Calculated properties

Within MACE-MPA-0 (machine-learned potential), cubic HfFeIrTl in F-43m is found to have a GH of 56.54 GPa, a Hill Young's modulus EH of 151.8 GPa, an elastic stiffness constant C11 of 192.4 GPa, an elastic stiffness constant C12 of 145.1 GPa, an elastic stiffness constant C44 of 99.86 GPa and a νH of 0.343.
tetragonal MgBeGe2As4 in I-4 was studied in PET-OMAD-S (machine-learned potential), where its GH equals 30.49 GPa, its Hill Young's modulus EH equals 78.47 GPa, its elastic stiffness constant C11 equals 87.97 GPa, its elastic stiffness constant C12 equals 47.80 GPa, its elastic stiffness constant C13 equals 47.59 GPa and its elastic stiffness constant C33 equals 90.55 GPa.
Within PBEsol, orthorhombic K2PtTe2 in Cmc2_1 is found to have a GH of 8.01 GPa, a Hill Young's modulus EH of 21.63 GPa, a νH of 0.351, an aggregate compressional wave velocity VP of 2.544 km s⁻¹ and an isotropic aggregate VS of 1.220 km s⁻¹.
Within SevenNet-l3i5 (machine-learned potential), hexagonal TiCu2 in P6/mmm is found to have a GH of 34.98 GPa, a Hill Young's modulus EH of 96.66 GPa, an elastic stiffness constant C11 of 213.7 GPa, an elastic stiffness constant C12 of 135.1 GPa, an elastic stiffness constant C13 of 91.65 GPa and an elastic stiffness constant C33 of 178.0 GPa.
stannite Ag2CdGeSe4 in I-42m was studied in PBEsol, where its GH equals 14.88 GPa, its Hill Young's modulus EH equals 41.03 GPa, its elastic stiffness constant C11 equals 67.77 GPa, its elastic stiffness constant C12 equals 50.50 GPa, its elastic stiffness constant C13 equals 50.47 GPa and its elastic stiffness constant C33 equals 69.38 GPa.
zinc-blende Si0.5Ge0.5 was studied in PBEsol, where its GH equals 57.32 GPa, its Hill Young's modulus EH equals 139.1 GPa, its elastic stiffness constant C11 equals 138.1 GPa, its elastic stiffness constant C12 equals 52.47 GPa and its elastic stiffness constant C44 equals 69.67 GPa.
Within PET-OMAD-S (machine-learned potential), A15 Cr3Pt in Pm-3n is found to have a GH of 74.98 GPa, a Hill Young's modulus EH of 205.3 GPa, an elastic stiffness constant C11 of 383.4 GPa, an elastic stiffness constant C12 of 199.5 GPa, an elastic stiffness constant C44 of 65.41 GPa and a νH of 0.369.
orthorhombic ordered TiTa0.5Nb0.5C2 in Pmm2 was studied in MACE-MPA-0 (machine-learned potential), where its GH equals 206.6 GPa, its Hill Young's modulus EH equals 506.2 GPa, its νH equals 0.225, its aggregate compressional wave velocity VP equals 8.486 km s⁻¹, its isotropic aggregate VS equals 5.054 km s⁻¹ and its Debye temperature from elastic constants equals 755.5 K.
tetragonal MgNb2Ru3 in P4/mmm was studied in PET-OMat-S (machine-learned potential), where its GH equals 86.47 GPa, its Hill Young's modulus EH equals 220.3 GPa, its elastic stiffness constant C11 equals 319.2 GPa, its elastic stiffness constant C12 equals 127.4 GPa, its elastic stiffness constant C13 equals 82.05 GPa and its elastic stiffness constant C33 equals 258.9 GPa.
monoclinic MgAs4 in P2_1/c was studied in PET-MAD-S 1.6+D3(BJ) (machine-learned potential), where its GH equals 30.60 GPa, its Hill Young's modulus EH equals 74.68 GPa, its largest normal-mode wavenumber at the simulation cell's Brillouin-zone center equals 285.8 cm-1, its νH equals 0.220, its aggregate compressional wave velocity VP equals 4.230 km s⁻¹ and its isotropic aggregate VS equals 2.534 km s⁻¹.
tetragonal IrCo3Al4 in P4/mmm was studied in PET-OMat-S (machine-learned potential), where its GH equals 107.1 GPa, its Hill Young's modulus EH equals 269.6 GPa, its elastic stiffness constant C11 equals 285.7 GPa, its elastic stiffness constant C12 equals 142.7 GPa, its elastic stiffness constant C13 equals 128.9 GPa and its elastic stiffness constant C33 equals 303.2 GPa.
Within GFN1-xTB (tight binding), tetragonal Ga6AlN7 in I-4m2 is found to have a GH of 54.06 GPa, a Hill Young's modulus EH of 136.9 GPa, an elastic stiffness constant C11 of 179.8 GPa, an elastic stiffness constant C12 of 40.93 GPa, an elastic stiffness constant C13 of 72.83 GPa and an elastic stiffness constant C33 of 147.2 GPa.
monoclinic Ca3MoO6 in C2/m was studied in MACE-MPA-0 (machine-learned potential), where its GH equals 45.34 GPa, its Hill Young's modulus EH equals 119.2 GPa, its νH equals 0.314, its aggregate compressional wave velocity VP equals 6.598 km s⁻¹, its isotropic aggregate VS equals 3.436 km s⁻¹ and its Debye temperature from elastic constants equals 480.7 K.
Within PBEsol, hexagonal FrMnBr3 in P6_3/mmc (remark: not the ground state) is found to have a GH of 6.89 GPa, a Hill Young's modulus EH of 17.90 GPa, an elastic stiffness constant C11 of 25.96 GPa, an elastic stiffness constant C12 of 9.32 GPa, an elastic stiffness constant C13 of 5.86 GPa and an elastic stiffness constant C33 of 40.38 GPa.
Within HSE06, Al2Ga3N4P in Imm2 is found to have a GH of 97.42 GPa, a Hill Young's modulus EH of 244.5 GPa, a largest normal-mode wavenumber at the simulation cell's Brillouin-zone center of 738.7 cm-1, an energy relative to the composition-weighted average of Al5N4P and Ga5N4P in their Imm2 forms of 6.399 meV atom⁻¹, a νH of 0.255 and a Vickers hardness predicted by an empirical model of 14.71 GPa.
cubic CaAg2La in Fm-3m was studied in PET-OMAD-S (machine-learned potential), where its GH equals 18.35 GPa, its Hill Young's modulus EH equals 48.79 GPa, its elastic stiffness constant C11 equals 66.98 GPa, its elastic stiffness constant C12 equals 38.00 GPa, its elastic stiffness constant C44 equals 21.49 GPa and its νH equals 0.329.
Pb4SeS2Te in C2/m was studied in PBEsol, where its GH equals 29.60 GPa, its Hill Young's modulus EH equals 74.99 GPa, its largest normal-mode wavenumber at the simulation cell's Brillouin-zone center equals 186.7 cm-1, its energy relative to the composition-weighted average of Pb4S3Te and Pb4Se3Te in their C2/m forms equals -2.030 meV atom⁻¹, its νH equals 0.267 and its aggregate compressional wave velocity VP equals 3.389 km s⁻¹.
rhombohedral Al5P3BiSb in R3m was studied in PET-OMat-S (machine-learned potential), where its GH equals 31.39 GPa, its Hill Young's modulus EH equals 80.10 GPa, its elastic stiffness constant C11 equals 99.75 GPa, its elastic stiffness constant C12 equals 34.81 GPa, its elastic stiffness constant C13 equals 36.83 GPa and its elastic stiffness constant C33 equals 122.9 GPa.
Within PBEsol, tetragonal Ru2HfSi in P4/mmm is found to have a GH of 120.1 GPa, a Hill Young's modulus EH of 309.9 GPa, a largest normal-mode wavenumber at the simulation cell's Brillouin-zone center of 278.5 cm-1, a νH of 0.290, an aggregate compressional wave velocity VP of 5.854 km s⁻¹ and an isotropic aggregate VS of 3.182 km s⁻¹.
Within PBEsol, orthorhombic ordered SnS0.6Se0.4 in Immm is found to have a GH of 31.89 GPa, a Hill Young's modulus EH of 80.98 GPa, a νH of 0.270, an aggregate compressional wave velocity VP of 4.216 km s⁻¹, an isotropic aggregate VS of 2.367 km s⁻¹ and a Debye temperature from elastic constants of 269.2 K.
Within PET-OMat-S (machine-learned potential), ZrTi2Nb6 in Fmmm is found to have a GH of 12.23 GPa, a Hill Young's modulus EH of 35.54 GPa, a largest normal-mode wavenumber at the simulation cell's Brillouin-zone center of 195.3 cm-1, an energy relative to the composition-weighted average of TiNb2 and ZrNb2 in their I4/mmm forms of 9.754 meV atom⁻¹, a νH of 0.453 and an aggregate compressional wave velocity VP of 4.378 km s⁻¹.
GeTe3 in P4/mmm was studied in PET-OMAD-S (machine-learned potential), where its GH equals 15.78 GPa, its Hill Young's modulus EH equals 42.99 GPa, its elastic stiffness constant C11 equals 75.87 GPa, its elastic stiffness constant C12 equals 63.91 GPa, its elastic stiffness constant C13 equals 18.00 GPa and its elastic stiffness constant C33 equals 116.7 GPa.
Within PET-MAD-S 1.6 (machine-learned potential), tetragonal MoTi3C4 in I4/mmm is found to have a GH of 163.1 GPa, a Hill Young's modulus EH of 404.4 GPa, an elastic stiffness constant C11 of 557.8 GPa, an elastic stiffness constant C12 of 112.8 GPa, an elastic stiffness constant C13 of 111.0 GPa and an elastic stiffness constant C33 of 550.2 GPa.
rhombohedral ordered Rb2Se0.5Te0.5 in R-3m was studied in PBEsol, where its GH equals 6.13 GPa, its Hill Young's modulus EH equals 16.04 GPa, its elastic stiffness constant C11 equals 21.54 GPa, its elastic stiffness constant C12 equals 9.94 GPa and its elastic stiffness constant C13 equals 10.27 GPa.